First-principles data

Task: estimate the EAM (force field) result for Pt2Ag3 (R-3m).
Answer: B0 159 GPa

Task: estimate the r²SCAN result for RbTlHg2Sb2 (No. 164) (same cell size and shape as CsTlHg2Sb2).
Answer: B0 22 GPa

Task: estimate the r2SCAN+rVV10 result for Fe3PbTe2 (No. 194) (same cell size and shape as Fe3GeTe2).
Answer: B0 79 GPa

Q: What does MACE-MPA-0 (machine-learned potential) give for Y4PtAl3 (No. 25)?
A: The B0 is 58 GPa.

Q: What does GGA-PBEsol give for Sc2Cu (No. 139)?
A: The B0 is 74 GPa.

Task: estimate the PET-OMat-S (machine-learned potential) result for CdZn3S4 (I-42m).
Answer: B0 65 GPa

Q: What does GGA-PBEsol give for Zn2ScPN4 (No. 82)?
A: The B0 is 175 GPa.

Task: estimate the r²SCAN result for BeCdSnO4 (No. 82).
Answer: B0 94 GPa

Q: What does SevenNet-0 (machine-learned potential) give for LaPtGe2 (No. 63)?
A: The B0 is 93 GPa.

Task: estimate the PET-MAD-S 1.6 (machine-learned potential) result for Pd4Ag2ZnHg (No. 123).
Answer: B0 124 GPa

Q: What does PET-OMat-S (machine-learned potential) give for Co2NiPd (P21/m)?
A: The B0 is 167 GPa.

Task: estimate the HSE06 result for TiO2 (No. 227).
Answer: B0 104 GPa
Measurements on TiO2 (rutile, P42/mnm) find a bulk modulus of 224 GPa.